Calculated properties

Within r2SCAN + T-matrix and Boltzmann transport, palladium replacing silicon (Pd_Si) in 4H-SiC (4H polytype, Si(h) site, q = +2, no phonon-carrier scattering, directionally averaged) (remark: this method missed its lab check on dopants that give free carriers; the defect's scattering is probably a little low) is found to have a lattice thermal conductivity at 300 K (1e17 defects/cm³) of 423 W/(m K), a lattice thermal conductivity at 300 K (1e18 defects/cm³) of 393 W/(m K), a lattice thermal conductivity at 300 K (1e19 defects/cm³) of 310 W/(m K) and a lattice thermal conductivity at 300 K (1e20 defects/cm³) of 162 W/(m K).